Computed values

| Compound | Symmetry | System | Functional | Remark | Surface energy [J/m²] |
|---|---|---|---|---|---|
| CaRhGeSi2 | I4mm | (100)-oriented surface, film thickness 4.2 Å | PET-OMAD-S (machine-learned potential) | - | 1.1 |
| Hf4SiP | P4/mcc | (101)-oriented surface, film thickness 10.1 Å | r2SCAN+SOC | doubtful: it includes the strain energy of another functional's geometry | 2.2 |